DFT results

compound & space group & case & method & remark & substitution energy [eV] \\
\hline
W3SnS4Se4 & Pm, #6 & arsenic incorporated on the sulfur sublattice (As(S)) (site 1 of 4), on 1 of 8 sublattice sites & HSE06+D3(BJ) & - & 2.1 \\
Ta2NbWSi8 (tantalum niobium tungsten silicide) & P2/m, #10 & hafnium incorporated on the tantalum sublattice (Hf(Ta)) (site 2 of 2), on 1 of 8 sublattice sites & hybrid DFT (HSE06) & doubtful: it includes the strain energy of another functional's geometry & 0.7 \\
intermetallic FeSn2 & Fmmm, #69 & yttrium incorporated on the tin sublattice (Y(Sn)) (site 1 of 2), on 1 of 24 sublattice sites & SevenNet-0 (machine-learned potential) & - & -1.7 \\
TaWSSe3 & Cm, #8 & bromine incorporated on the selenium sublattice (Br(Se)) (site 1 of 6), on 1 of 12 sublattice sites & r²SCAN+D3(BJ) & - & -0.6 \\
intermetallic Ca2MgAu3Al4 & C222, #21 & lead incorporated on the aluminum sublattice (Pb(Al)) (site 1 of 3), on 1 of 12 sublattice sites & OFR2 & doubtful: it includes the strain energy of another functional's geometry & 1.2 \\
Ca2VN3 (calcium vanadium nitride) & Cmc2_1, #36 & molybdenum incorporated on the vanadium sublattice (Mo(V)), on 1 of 6 sublattice sites & r²SCAN+rVV10 & - & 1.9 \\
CuHg2BSe4 & I-4, #82 & cadmium incorporated on the copper sublattice (Cd(Cu)), on 1 of 5 sublattice sites & PBEsol+D3 & doubtful: it includes the strain energy of another functional's geometry & 0.0 \\
Cd4HgS3Se2 & Cm, #8 & zinc incorporated on the cadmium sublattice (Zn(Cd)) (next to 4 Se), on 1 of 12 sublattice sites & PET-OMat-S+D3(BJ) (machine-learned potential) & - & -0.2 \\